First-principles data

When Cd5MgS4Te2 in P3m1, trigonal is calculated with PBEsol (remark: without LO-TO splitting), the highest zone-center phonon is 346 cm⁻¹. We ran vdW-DF3-opt2 on SrZn2In in F-43m, cubic (in the SrMg2In lattice) (remark: without LO-TO splitting) and found that its highest zone-center phonon is 123 cm⁻¹. When BaIn2PbO6 in R-3 is calculated with MACE-MPA-0 (machine-learned potential) (remark: without LO-TO splitting), the highest zone-center phonon is 489 cm⁻¹. When Cu2Co2PtNi in P4/mmm (-0.5% biaxial strain in the (001) plane) is calculated with EAM (force field) (remark: without LO-TO splitting), the highest zone-center phonon is 288 cm⁻¹. We ran PBEsol on TaRuNiAl in F-43m, cubic (remark: without LO-TO splitting) and found that its highest zone-center phonon is 298 cm⁻¹. We ran r2SCAN on Cs2KAt3 in P-3m1, trigonal (in the Rb2KAt3 lattice) (remark: without LO-TO splitting) and found that its highest zone-center phonon is 116 cm⁻¹. When Sn2SiS2Se4 in P3m1, trigonal (at p = 1 GPa) is calculated with HSE06+D3 (remark: without LO-TO splitting), the highest zone-center phonon is 471 cm⁻¹. We ran r2SCAN on FrCs3Cl4 in Cmmm, orthorhombic (remark: without LO-TO splitting) and found that its highest zone-center phonon is 136 cm⁻¹.